Calculations on YCo$_{2}$Ga$_{2}$ (P4/nmm) with r²SCAN yield a log-log slope of magnetic moment versus volume of 6.99 and a bulk modulus of 98.2 GPa.
With r²SCAN+U, we obtain for BaCeI4 (C2/c) a log-log slope of magnetic moment versus volume of 0.94 and a bulk modulus of 19.7 GPa.
Calculations on Ba6Ca7 (R-3m) with r²SCAN yield a log-log slope of magnetic moment versus volume of -0.01 and a bulk modulus of 12.6 GPa.
With r²SCAN, we obtain for Nb$_{14}$VMo (P4/mmm) a log-log slope of magnetic moment versus volume of 2.40 and a bulk modulus of 174 GPa.
Calculations on Hf2TiTe4 (C2/m) with r²SCAN+rVV10 yield a log-log slope of magnetic moment versus volume of 2.03 and a bulk modulus of 57.5 GPa.
Calculations on ScMoN$_{2}$ (R$\bar{3}$m) with r²SCAN yield a log-log slope of magnetic moment versus volume of 4.63 and a bulk modulus of 255 GPa.
With r²SCAN, we obtain for CaFe$_{2}$Al$_{2}$B (P4/mmm) a log-log slope of magnetic moment versus volume of 1.70 and a bulk modulus of 89.0 GPa.
With r²SCAN, we obtain for Ca$_{4}$NiGa (C2/c) a log-log slope of magnetic moment versus volume of 1.99 and a bulk modulus of 26.5 GPa.
With r²SCAN, we obtain for W$_{6}$Co$_{6}$C (Fd$\bar{3}$m) a log-log slope of magnetic moment versus volume of 1.63 and a bulk modulus of 292 GPa.
Calculations on Mn$_{5}$Sb$_{4}$ (I4/m) with r²SCAN yield a log-log slope of magnetic moment versus volume of 0.44 and a bulk modulus of 40.4 GPa.
Calculations on CaZnF$_{5}$ (C2/c) with r²SCAN yield a log-log slope of magnetic moment versus volume of 0.06 and a bulk modulus of 74.4 GPa.
Calculations on MoMnPt2 (P4/mmm) with r²SCAN yield a log-log slope of magnetic moment versus volume of 0.92 and a bulk modulus of 220 GPa.